- intermetallic ErScRu₂ [P4/mmm, no. 123]: GGA-PBEsol (remark: 4f moments left out) net magnetization 0.00 Bohr magnetons per atom